Calculated properties

Mo(110), with half a layer of O in threefold hollows (2×1), Cl atom (bonded to Hf; one of 2 alike) of intact adsorbed HfCl4, coverage 0.89 per nm²
functional: PBEsol ΔSCF on r2SCAN+rVV10 geometries
remark: its lab check passed, but had no case like this; at best metastable, as a reacted form is lower
Fermi-referenced Cl 2p3/2 XPS binding energy calibrated to a single measured peak: 198.60 eV

bare Ir(111), Cl atom (in ClSi; bonded to Si) of reacted SiCl2 (split into ClSi (on Ir) and Cl (on Ir)), coverage 0.98 per nm²
functional: PBEsol ΔSCF on r2SCAN+rVV10 geometries
remark: its lab check passed, but had no case like this; other products may be lower
Fermi-referenced Cl 2p3/2 XPS binding energy calibrated to a single measured peak: 199.11 eV